Computed values

Crystal; Space group; Case; Theory; Emission width at 300 K (electron capture at charge 0) [eV]
Ge(TeO3)2; P21/c; N on O's site, site 4e at 0.29 0.15 0.99; r2SCAN with HSE06 band edges; 0.66